Within DFT (PBEsol), MgZn2S3 in #115 is found to have a calculated band gap of 2.34 eV.